Computed values

When an In atom (bonded to 5 O; 3.90 Å from the defect) at an O vacancy holding two H (charge 0; as two H on metals; the missing O was bonded to 3 Zn; nearest metals Zn at 1.6 Å, Zn at 2.1 Å, Zn at 2.3 Å, Zn at 3.1 Å and In at 3.7 Å) in amorphous InGaZnO4 generated with a cooling rate of 270 K/ps is calculated with r2SCAN meta-GGA (remark: such values missed their lab check, which had only other elements; a learned potential made the glass), the ¹¹⁵In NMR quadrupolar coupling parameter C_Q is -233 MHz and the EFG asymmetry parameter η is 0.71.